Calculated properties

## ReMo2WS8, nanosheet, uniaxial Δa/a0 = -1%, with a the shortest lattice vector
DFT-LDA results
work function: 4.33 eV

## VI3, sheet
GGA-PBEsol results
work function: 5.00 eV

## SnMoTe$_4$, sheet
r²SCAN results
remark: doubtful
work function: 4.50 eV

## ordered SnSe$_{0.5}$Te$_{0.5}$, sheet, ε$_{biax}$ = -1.2% in plane
GGA-PBEsol results
remark: doubtful
work function: 3.78 eV

## TiSnSSe$_3$, sheet
GGA-PBEsol results
remark: doubtful
work function: 5.71 eV

## GeGa$_2$Se$_4$, sheet
r²SCAN+rVV10 results
remark: doubtful
work function: 5.33 eV

## MoTe$_2$, sheet, ε$_{biax}$ = +0.8% in plane
AM05 results
work function: 4.44 eV

## Au$_3$Ga$_3$Se$_4$Te$_2$, sheet, using the In$_3$Ga$_3$Se$_4$Te$_2$ cell parameters
GGA-PBEsol results
remark: doubtful
work function: 5.41 eV